Computed values

Within DFT-PBEsol, AlPdGa (P-6m2) (remark: doubtful: the cell is unstable against strain in DFT) is found to have an elastic constant C11 of 145.5 GPa, an elastic constant C12 of 171.8 GPa, an elastic constant C13 of 71.47 GPa, an elastic constant C33 of 181.6 GPa and an elastic constant C44 of -7.14 GPa.
Within DFT-r2SCAN, RuCo2Ag (P3m1) (at 6 GPa) (remark: without LO-TO splitting) is found to have a highest zone-center phonon frequency of 317 cm-1.
Rh2CdHg3 (Cmmm) (+1.5% uniaxial strain along [010]) was studied in PET-OMat-S (machine-learned potential), where its volume equals 18.8 Å³/atom.
Within GAM, hexagonal zinc metatitanate is found to have a formation energy of -2.06 eV/atom. Measurements on ZnTiO3 (R-3) find a formation enthalpy of -309.1 kcal/mol (298 K).
Within DFT-r2SCAN, Ag<sub>2</sub>HgSnSTe<sub>3</sub> (Cm, no. 8) is found to have a formation energy of -0.20 eV/atom.
ordered In<sub>0.8</sub>Ga<sub>0.2</sub>P (I-4, no. 82) was studied in DFT (LDA), where its lowest optical phonon at the zone centre (negative if imaginary) equals 77.62 cm⁻¹.
W<sub>2</sub>AlC (P6<sub>3</sub>/mmc, no. 194) ((10-10) plane strained biaxially by -2.25%, remaining dimensions unchanged) was studied in DFT-r2SCAN, where its mean distance to the nearest neighbour equals 2.254 Å, its shortest distance from Al to its first shell of neighbours equals 2.704 Å and its longest distance from Al to its first shell of neighbours equals 2.966 Å.
Within r2SCAN+D3(BJ)-ATM, Bi<sub>2</sub>LuO<sub>4</sub>F (C2/m, no. 12) is found to have a lowest optical phonon at the zone centre (negative if imaginary) of 60.88 cm⁻¹, a mean electronic relative permittivity of 5.236 and a long-wavelength refractive index (mean over directions) of 2.288.
Within DFT-r2SCAN, trigonal silver fulminate (AgNCO) (R-3, no. 148) (pressurized to 8 GPa) is found to have a mean electronic relative permittivity of 4.198, a long-wavelength refractive index (mean over directions) of 2.049 and a birefringence (extraordinary less ordinary index) of 0.500.
Within rev-vdW-DF2, NiCuS<sub>2</sub> (P-4m2, no. 115) is found to have a formation energy of -0.23 eV/atom.
Ga<sub>3</sub>P<sub>2</sub>As (I-4m2, no. 119) (-1% isotropic strain within the (001) plane) was studied in PET-OMat-S (machine-learned potential) (remark: without LO-TO splitting), where its highest zone-center phonon frequency equals 358 cm-1.
Within PET-OMat-S (machine-learned potential), MoInO<sub>4</sub> (Cmmm, no. 65) is found to have a shear modulus (Hill average) of 76.50 GPa, a Young's modulus (Hill average) of 200.5 GPa, a Poisson's ratio (Hill average) of 0.310, a longitudinal speed of sound in a polycrystal of 6.758 km/s, a transverse speed of sound in a polycrystal of 3.543 km/s and an elastic Debye temperature of 508.6 K.